Calculated properties

According to LAK on r2SCAN geometries, a Zn atom (neighbours O at 1.96, 1.96 and 2.05 Å; H at 1.68 Å; nearest metal Zn at 2.61 Å; 1.68 Å from the defect) at an O vacancy holding one H (charge -1; as H on metal; the missing O was bonded to 4 Zn; nearest metals Zn at 1.6 Å, Zn at 1.7 Å, Zn at 1.7 Å, Zn at 2.2 Å and Zn at 3.5 Å) in Ga-Zn-O in the amorphous phase (Ga:Zn at. ratio 1:5) (remark: such values missed their lab check; a learned potential made the glass; metals trap two of the electrons, and in HSE06 such forms are almost never as stable as charge +1) has a ⁶⁷Zn NMR quadrupolar coupling parameter C_Q of -21.5 MHz and an EFG asymmetry parameter η of 0.77.

At the DFT-r2SCAN level, a Zn atom (bonded to 5 O at 1.95 to 2.32 Å) in Ga-Zn-O in the amorphous phase (Ga:Zn at. ratio 1:2) (no defects, quench #6) (remark: such values missed their lab check; a learned potential made the glass) shows a ⁶⁷Zn NMR quadrupolar coupling parameter C_Q of -22.5 MHz and an EFG asymmetry parameter η of 0.57.

At the DFT-r2SCAN level, a Zn atom (bonded to 4 O; 3.96 Å from the defect) at an O vacancy (charge +2; the missing O was bonded to 1 In and 2 Zn; nearest metals In at 2.1 Å, Zn at 2.3 Å, Zn at 2.4 Å, Zn at 3.1 Å and Zn at 3.1 Å) in In-Zn-O in the amorphous phase (In:Zn at. ratio 1:5) (remark: such values missed their lab check; a learned potential made the glass) shows a ⁶⁷Zn NMR quadrupolar coupling parameter C_Q of 16.4 MHz and an EFG asymmetry parameter η of 0.39.